compound & space group & method & result \\
\hline
Ag3AuZn2 & C2/m, no. 12 & DFT (r2SCAN) & mean Bader basin volume (Ag) 17.5 Å³; mean Bader basin volume (Au) 20.1 Å³; mean Bader basin volume (Zn) 13.6 Å³ \\
Mo2Pt & C2/m & DFT (r2SCAN) & unscreened plasma energy of free electrons 4.58 eV; least unscreened plasma energy over polarisations 3.69 eV; lowest plasmon 12.39 eV; plasmonic quality −ε1/ε2 at 633 nm 0.06; sunlight absorbed by an opaque piece 34 %; daylight through a 10 nm film 11 % \\
C19H14O4 & P-1 & hybrid DFT (HSE06) & computed band gap 3.7 eV \\
NASICON-type KHf2(PO4)3 & - & r2SCAN shifted to the HSE06 gap & onset of direct absorption at 1 per μm 7.23 eV; computed onset above band gap 0.19 eV; onset of direct absorption at 10 per μm 7.37 eV; direct absorption at 589 nm 0.00 per μm; efficiency of an ideal solar cell 0.5 μm thick by direct absorption 0.0 % \\
CoMnCr2O6 & R3, no. 146 & r2SCAN+U & mean electron mass 9.80 electron masses \\
Ca2Ir2Sn2B & C2/m, no. 12 & DFT (r2SCAN) & unscreened plasma energy of free electrons 3.29 eV; least unscreened plasma energy over polarisations 1.83 eV; lowest plasmon 14.57 eV; sunlight absorbed by an opaque piece 52 %; daylight through a 10 nm film 34 %; width of hyperbolic range 0.06 eV \\
Sc4Pd7Ge6 & Im-3m, no. 229 & DFT (r2SCAN) & permittivity at 633 nm (ε1) -4.9; permittivity at 633 nm (ε2) 16 \\
CaAg4ZnIn2 & R-3m, no. 166 & DFT (r2SCAN) & interband ε2 (0.5 eV) 79; interband ε2 (0.75 eV) 42; interband ε2 (1 eV) 26; interband ε2 (1.25 eV) 18; interband ε2 (1.5 eV) 19; interband ε2 (2 eV) 16 \\